Calculations on the Zr-Ni compound Zr₅Ni₂ (space group P6₃/mmc) with r²SCAN yield a shear modulus G of 25 GPa and a Young's modulus of 71 GPa.
Calculations on Sr₃Cl₂F₄ (space group P4/nmm) with r2SCAN+rVV10 yield a shear modulus G of 32 GPa and a Young's modulus of 82 GPa.
Calculations on Sc₂₃CmTe₁₂S₂₄ (space group Pmm2) with r2SCAN+rVV10 yield a shear modulus G of 33 GPa and a Young's modulus of 83 GPa.
With r2SCAN+rVV10, we obtain for the Ba-Ag compound BaAg (space group Cmcm) a shear modulus G of 11 GPa and a Young's modulus of 30 GPa.
With r2SCAN+rVV10, we obtain for HfK₂GeO₅ (space group Cmcm) a shear modulus G of 48 GPa and a Young's modulus of 128 GPa.
Calculations on Pd₁₁Ag₂₄I (palladium silver iodide) (space group Cm) with r²SCAN yield a shear modulus G of 34 GPa and a Young's modulus of 92 GPa.
With r2SCAN+rVV10, we obtain for CuAlSiTe4 (space group Pc) a shear modulus G of 23 GPa and a Young's modulus of 58 GPa.
Calculations on Y₂FeOs₃Si₄ (yttrium iron osmium silicide) (space group P4̄m2) with r²SCAN yield a shear modulus G of 88 GPa and a Young's modulus of 224 GPa.